{"compound": "an In vacancy near the interface of HfO2 on In-terminated InAs(001)", "system": "6.7 Å into the InAs from interface 2, the lower cation-terminated (001) face of InAs against HfO2, at a site bonded to 4 As", "method": "HSE", "remark": "one site in one model; the defect moves or rebonds away from this site", "net spin moment (charge state +2) [μB]": 1, "shortest distance across the vacancy, As-As (charge state +2) [Å]": 2.50, "largest Hirshfeld spin of one atom, on In (charge state +2) [μB]": 0.40}
{"compound": "single F atom on a freestanding 1H-WS₂ monolayer with one S vacancy in the top surface", "system": "incident from below, resting where it lands", "method": "rev-vdW-DF2 on r2SCAN+rVV10 geometries", "net spin moment [μB]": 1}
{"compound": "O vacancy with 2 added Cl atoms near the amorphous SiO₂/amorphous InGaZnO₄ interface", "system": "a-InGaZnO₄ side of interface 1, d = 1.3 Å", "method": "HSE", "remark": "one site in one model", "net spin moment (charge state +2) [μB]": 0.00}
{"compound": "gallium on the arsenic site near the Al₂O₃/GaAs(001) interface (As-terminated GaAs)", "system": "3.4 Å into the GaAs from interface 2, the lower As-terminated (001) face of GaAs against Al2O3, at a site bonded to 4 Ga", "method": "HSE", "remark": "one site in one model", "net spin moment (charge state -1) [μB]": 1, "length of the Ga atom's shortest bond, to Ga (charge state -1) [Å]": 2.435, "intrinsic atomic orbital (IAO) charge of the Ga atom (charge state -1) [e]": -0.26, "largest Hirshfeld spin of one atom, on Ga (charge state -1) [μB]": 0.23}